First-principles data

Task: estimate the Boltzmann equation in r2SCAN+rVV10 result for OsSbTe [#14].
Answer: share of the lattice thermal conductivity that is tunnelling between modes at 300 K by the Boltzmann equation in r2SCAN 0.37 %, ratio of the best direction's lattice thermal conductivity to the worst's at 300 K by the Boltzmann equation in r2SCAN 1.04, lattice thermal conductivity in its worst direction at 300 K by the Boltzmann equation in r2SCAN 21.90 W/(m K), mean width of the phonons, as a share of their frequency, at 300 K by the Boltzmann equation in r2SCAN 0.17 % and mean lattice thermal conductivity at 300 K by the Boltzmann equation in r2SCAN 22.20 W/(m K)

Task: estimate the Boltzmann equation in r2SCAN result for ZnInAsTe [#160].
Answer: share of the lattice thermal conductivity that is tunnelling between modes at 300 K by the Boltzmann equation in r2SCAN 0.57 %, ratio of the best direction's lattice thermal conductivity to the worst's at 300 K by the Boltzmann equation in r2SCAN 1.24, lattice thermal conductivity in its worst direction at 300 K by the Boltzmann equation in r2SCAN 10.14 W/(m K), mean width of the phonons, as a share of their frequency, at 300 K by the Boltzmann equation in r2SCAN 1.53 % and mean lattice thermal conductivity in r2SCAN at 300 K 11.8 W/(m K)

Q: What does Boltzmann equation in r2SCAN+rVV10 give for GdSbTe3 [#160]?
A: The share of the lattice thermal conductivity that is tunnelling between modes at 300 K by the Boltzmann equation in r2SCAN is 3.10 % and the mean width of the phonons, as a share of their frequency, at 300 K by the Boltzmann equation in r2SCAN is 1.63 %.

Task: estimate the Boltzmann equation in r2SCAN result for Cd4ZnS5 [#160].
Answer: share of the lattice thermal conductivity that is tunnelling between modes at 300 K by the Boltzmann equation in r2SCAN 1.55 %, ratio of the best direction's lattice thermal conductivity to the worst's at 300 K by the Boltzmann equation in r2SCAN 1.12, lattice thermal conductivity in its worst direction at 300 K by the Boltzmann equation in r2SCAN 6.96 W/(m K), mean width of the phonons, as a share of their frequency, at 300 K by the Boltzmann equation in r2SCAN 1.55 % and mean lattice thermal conductivity in r2SCAN at 300 K 7.54 W/(m K)